Simulation summary

Within transition-state theory on PBEsol, a single Fe adatom at a B step (with a triangular microfacet) of Ru(0001) (remark: the same calculation in r2SCAN+rVV10 missed its lab check on barriers; the prefactor is assumed, and may be tenfold off) is found to have a rate per path of descending the step by exchange (25 °C) of 0.040 s⁻¹, a rate per path of descending the step by exchange (100 °C) of 25 s⁻¹, a rate per path of descending the step by exchange (250 °C) of 37000 s⁻¹ and a rate per path of descending the step by exchange (400 °C) of 2.2e+06 s⁻¹.
Within transition-state theory on PBEsol, an isolated Zn adatom at a close-packed step edge of V(110) (remark: the same calculation in r2SCAN+rVV10 missed its lab check on barriers; the prefactor is assumed, and may be tenfold off) is found to have a rate per path of descending the step by exchange (25 °C) of 14000 s⁻¹, a rate per path of descending the step by exchange (100 °C) of 550000 s⁻¹, a rate per path of descending the step by exchange (250 °C) of 3.7e+07 s⁻¹ and a rate per path of descending the step by exchange (400 °C) of 3.9e+08 s⁻¹.